Calculated properties

revPBE gives NbO4W [Cmmm, orthorhombic] (at the lattice parameters of WTiO4) a calculated band gap of 0.00 eV.